Task: estimate the MACE-MPA-0 (machine-learned potential) result for Mn5Fe3 (I4/mmm, No. 139).
Answer: formation enthalpy 0.01 eV/atom

Q: What does revPBE give for Na2Cd3Te4 (P-43m) (at 1.5 GPa)?
A: The calculated band-gap energy is 1.02 eV.

Q: What does PBEsol give for MnCoPt6 (P4mm, No. 99) (+1.5% uniaxial strain along [100], other dimensions held)?
A: The near-Fermi-level density of states (DOS, window half-width ≈ 0.4 eV) is 1.133 states/eV per atom, the max. atomic spin moment ms is 3.683 μ_B, the strain-induced change in total energy is 3.639 meV atom⁻¹ and the uniaxial tensile stress (negative in compression) is 5.224 GPa.

Task: estimate the rigid-ion Morse (force field) result for ZrGeO4 (Cmmm) (+1% uniaxial strain along [100]).
Answer: strain-induced change in total energy 1.205 meV atom⁻¹ and uniaxial tensile stress (negative in compression) 3.472 GPa

Q: What does PET-OMAD-S (machine-learned potential) give for CsSr2AsI2 (P-6m2, No. 187)?
A: The single-crystal elastic constant C44 is 15.45 GPa.

Q: What does PBEsol give for CdBe4SSe4 (Imm2)?
A: The formation enthalpy is -0.70 eV/atom.

Q: What does PBE+D4 give for ordered Ga0.5Al0.5 (R-3m, No. 166) (-3% biaxial strain in the (0001) plane) (remark: doubtful)?
A: The average Fermi velocity is 14.36 10⁵ m/s.

Task: estimate the PBE0@PBE result for SiO2 (P6222) (at 4 GPa).
Answer: calculated band-gap energy 8.39 eV
Experimentally, SiO2 (α-quartz, P3121) at ambient pressure has a band gap of 8.9 eV.

Q: What does PBE give for hexagonal chromium disilicide?
A: The formation enthalpy is -0.36 eV/atom.
In the lab, it shows a formation enthalpy of -23.1 kcal/mol (298 K).

Task: estimate the PBEsol result for PbB2GeO6 (R-3, No. 148).
Answer: formation enthalpy -2.01 eV/atom

Q: What does PBE give for LiSnS3 (P4mm, No. 99)?
A: The V/N is 25.5 Å^3/atom.

Task: estimate the MACE-MPA-0 (machine-learned potential) result for double perovskite Ba2ZnMoO6 (-1.5% biaxial strain in the (001) plane).
Answer: strain-induced change in total energy 2.476 meV atom⁻¹ and mean in-plane stress σ∥ (positive = tensile) -2.021 GPa

Task: estimate the PBE result for Cs2FBr (R-3m, No. 166).
Answer: minimum optical phonon frequency ω_min at the Γ point (imaginary modes negative) 40.54 1/cm

Q: What does PBEsol give for a sheet of AlTaSe2Te2 (remark: doubtful)?
A: The workfunction is 4.82 eV.

Task: estimate the RPBE result for SnSi5C6 (P3m1, No. 156) (remark: doubtful: it includes the strain energy of another functional's geometry).
Answer: formation enthalpy 0.06 eV/atom

Q: What does PBE+D3(BJ) give for As2S3 (arsenious sulfide) (C2/m, No. 12)?
A: The D_calc is 3.993 g/cm3, the mean NN distance is 2.383 angstrom, the lattice constant a is 12.85 angstrom, the unit cell dimension b is 3.573 angstrom, the lattice parameter c is 8.958 angstrom and the lattice parameter β (conventional cell) is 95.77 degrees.
When As2S3 (phase not stated) is measured, the density is 3.4 g/cm³ (298 K).

Q: What does PBEsol give for Li6S2HI (C2, No. 5)?
A: The minimum optical phonon frequency ω_min at the Γ point (imaginary modes negative) is 36.19 1/cm.

Q: What does r²SCAN give for ordered Ge0.5SiSn0.5C (Cm, No. 8)?
A: The lattice constant a is 11.43 angstrom, the unit cell dimension b is 3.481 angstrom, the lattice parameter c is 5.037 angstrom, the D_calc is 4.946 g/cm3, the mean NN distance is 2.021 angstrom and the lattice parameter β (conventional cell) is 114.6 degrees.

Q: What does WC give for ordered Hg0.5Cd0.5S0.75Se0.25 (P3m1, No. 156)?
A: The formation enthalpy is -0.41 eV/atom.

Task: estimate the LDA result for ordered In0.5Ga0.5P0.5Sb0.5 (R3m, No. 160).
Answer: V/N 26.7 Å^3/atom

Task: estimate the GLLB-SC result for CaCdAsBr (Pmm2, No. 25) (at 1 GPa).
Answer: CBM effective mass 0.25 m0

Q: What does PBEsol give for CuPt-ordered InAs0.5Sb0.5 (+1.5% biaxial strain in the (10-10) plane, other dimensions held)?
A: The mean NN distance is 2.710 angstrom, the shortest Sb–X distance (X in the first shell) is 2.795 angstrom and the distance from Sb to its farthest first-shell neighbor is 2.859 angstrom.

Task: estimate the SCAN result for ZrPtGe (F-43m, No. 216).
Answer: CBM effective mass 1.16 m0

Task: estimate the PET-MAD-S 1.6 (machine-learned potential) result for InGaZnO4 (R3m) (-2% uniaxial strain along [11-20]).
Answer: V/N 11.6 Å^3/atom